Calculations on fluorine incorporated in place of oxygen in an amorphous In-Ga-O network (In-to-Ga ratio of 1 to 5) (Ga–O bond distances of 1.84, 1.84 and 1.92 Å at this oxygen site before the defect is introduced) with HISS (remark: a learned potential made the glass; not checked against measurements; one site in one model) yield an incorporation energy of ½F$_2$ into the O vacancy (initial charge 0, final charge +1, Fermi energy at the CBM, negative if exothermic) of -3.42 eV and an incorporation energy of ½F$_2$ into the O vacancy (initial charge +2, final charge +1, Fermi energy at the CBM, negative if exothermic) of -6.12 eV.